- TlSb₂Se in P1̄, no. 2: PBEsol volumetric mass density 7.137 g/cm3, average nearest-neighbour interatomic distance 2.801 Å, lattice parameter a 4.185 Å, unit-cell parameter b 6.966 Å, unit-cell parameter c 8.827 Å, average of the 4 shortest interatomic distances from the Tl site 2.847 Å
- ZrS₂, freestanding sheet: r2SCAN lattice parameter a 3.691 Å, average nearest-neighbour interatomic distance 2.570 Å, out-of-plane distance between the outermost atoms 2.872 Å
- Au2In2Sb in P3m1, at 2 GPa: HSE06 theoretical band gap 0.00 eV
- Pb₃HgSe₄ in P1, no. 1: GFN1-xTB (tight binding) (remark: doubtful) Voigt–Reuss–Hill shear modulus 43.04 GPa, modulus of elasticity (Hill average) 110.7 GPa, polycrystalline Poisson's ratio ν (Hill average) 0.286, vL (polycrystal) 3.930 km/s, transverse elastic wave velocity in the polycrystal 2.150 km/s, Debye temperature from elastic wave velocities 242.9 K
- C₁₂H₈AuN₅O₃ in C2, no. 5, -0.75% biaxial strain in the (001) plane: HSE06+D3(BJ) electron effective mass m* 3.19 mₑ
- ZnHg2S2Se in C2: PET-OMAD-S (machine-learned potential) E_f -0.33 eV atom⁻¹
- imiterite Ag₂HgS₂: PBEsol incompressibility 67 GPa
- SrNiPdSi in P6̄m2, no. 187: WC theoretical band gap 0.00 eV